DFT results

1. (101)-oriented alpha-cristobalite SiO2 with a silanol number of 4.9 OH/nm2 (all single silanols), reaction O-Al(iBu)2* → O-AlH(iBu)* + Me2C=CH2 (β-hydride elimination; following O-H* + Al(iBu)3 → O-Al(iBu)2* + isobutane; the grafted Al is bonded to one O and one OH of the surface), lateral cell size 1.63 nm²: HSE06-D3(BJ)//r²SCAN+rVV10 with a ωB97M-V cluster correction (remark: not checked against measurements; a higher saddle may lie on the way) energy barrier 1.93 eV, ΔE‡_rev (adsorbed products → TS) 0.68 eV